Calculated properties

Task: estimate the r²SCAN+rVV10 result for a surface O atom (bonded to Zn, and to Ta of the adsorbate; 0.3 Å below the adsorbate-free surface's top heavy atom) beside reacted Ta(NMe2)5 (split into C8H24N4Ta (on Ga and O) and C2H6N (on Ga)) on bare a-InGaZnO₄ (areal coverage of 0.86 per square nanometer) (remark: one small patch, and a learned potential made the glass; other products may be lower).
Answer: internuclear distance of the oxygen-zinc bond 1.96 angstrom and d(O–Ta_ads) 1.89 angstrom